First-principles data

Cd2Hg4Se3Te3 (space group Cm), neutral Hg vacancy (next to 1 Se and 3 Te), 36-atom cell by r2SCAN+D3(BJ) => calculated gap between filled and empty levels 0.000 eV
monoclinic ordered W₀.₅Mo₀.₅S₀.₅Se₁.₅ (space group P2₁/m) by GLLB-SC (remark: doubtful) => electron effective mass 0.90 electron masses
monoclinic ZrTl₂Br₆(001) surface (space group C2/m), 12.2 Å film by optB88-vdW => ionization energy 6.75 eV
monoclinic ZrYSe₃ (space group P2₁/m) by PET-MAD-S 1.6 (machine-learned potential) => shear modulus (Hill average) 34.94 GPa, Young's modulus (Hill average) 89.17 GPa, Poisson's ratio (Hill average) 0.276, longitudinal speed of sound in a polycrystal 4.454 km/s, transverse speed of sound in a polycrystal 2.478 km/s, elastic Debye temperature 283.5 K
rhombohedral CuAuRh₂Mg₄ (space group R3̄m), Rh(Cu) (q = 0), 32-atom cell, from the pure elements by DFT (PBEsol) => formation energy -0.99 eV
tetragonal Zn₄VTi(110) surface (space group P4/mmm), 9.6 Å film by r2SCAN meta-GGA (remark: doubtful: the cell isn't fully relaxed) => surface energy 1.35 J/m²
tetragonal SnCuPdPt (space group I4̄m2), Mn(Pt), 1 in 8 by MACE-MPA-0 (machine-learned potential) => substitution energy 0.93 eV
trigonal AuLaAsH (space group P3m1) by vdW-DF2 => volume 21.3 Å³ per atom
orthorhombic ordered AgGe₀.₅Si₀.₅Te₂ (space group Fmm2), Sn(Si), 16.7% Sn by optPBE-vdW => density of states within about 0.4 eV of the Fermi level 0.169 states/eV per atom
monoclinic Nb₇S₁₂ (space group C2/m), ultrathin sheet, 2 layers by rev-vdW-DF2 => work function 6.20 eV
tetragonal Ni₄NbP₂(001) surface (space group P4₂/mnm), 3.5 Å film by SOGGA => density of states within about 0.2 eV of the Fermi level 0.862 states/eV per atom
cubic Co₇Mn (space group Fm3̄m), Cᵢ (q = 0), 32-atom cell, Co-rich by DFT (PBEsol) => formation energy 0.10 eV
monoclinic MgBa₅(110) surface (space group C2/m), 8.3 Å film by HSE06 hybrid DFT (remark: doubtful: it includes the strain energy of another functional's geometry) => surface energy 0.38 J/m²
Ti2NiAl3 (space group P63/mmc), (10-10) surface, 13.2 Å film by DFT (PBEsol) => calculated band gap 0.00 eV
hexagonal SnAgSc(112̄0) surface (space group P6̄m2), 4.7 Å film by SCAN => work function 4.38 eV
cubic SnPdRhHf(110) surface (space group F4̄3m), 9.2 Å film by DFT-LDA => density of states within about 0.2 eV of the Fermi level 0.674 states/eV per atom
orthorhombic CuYS₂ (space group Pnma), As(S) (4-fold site), 1 in 16 by r2SCAN meta-GGA (remark: doubtful: the moment doesn't fit the electron count, so bands are partly filled on this k-mesh) => net spin moment of the cell 0.778 μB, largest spin moment on one atom 0.186 μB
HfNi6Si4 (space group P-6m2), neutral Ni vacancy (11-fold site), 33-atom cell by r2SCAN meta-GGA => mean outward shift of the defect site's first shell of neighbours -0.024 Å, largest shift of a host atom 0.189 Å
monoclinic silver(I) sulfite (Ag₂SO₃) (space group P2₁/c), (001)-oriented surface, 9.4 Å film by PET-OMAD-S (machine-learned potential) => surface energy 0.28 J/m²
orthorhombic Al₄Ir₇RuTi₄ (space group Amm2), middle pair by SOGGA => density of states within about 0.4 eV of the Fermi level 0.310 states/eV per atom
Ti8AlSb2 (space group C2/m), (100) surface, 13.3 Å film by r2SCAN meta-GGA (remark: doubtful: it includes the strain energy of another functional's geometry) => surface energy 1.31 J/m²
trigonal SnHf₂SSe₅ (space group P3m1), V(Se) (q = 0) (site 2 of 5), 36-atom cell by TASK (remark: doubtful: the moment doesn't fit the electron count, so bands are partly filled on this k-mesh) => calculated widest gap near the Fermi level 0.509 eV, calculated gap between filled and empty levels 0.000 eV
rhombohedral BiKSSe (space group R3m), Se(S) (q = 0), 28-atom cell by DD-RSH-CAM => calculated widest gap near the Fermi level 2.019 eV, calculated gap between filled and empty levels 2.019 eV
monoclinic Cu₅Ge (space group C2/m), V(Cu) (q = 0) (site 1 of 3), 36-atom cell by DFT (PBEsol) => density of states within about 0.4 eV of the Fermi level 0.316 states/eV per atom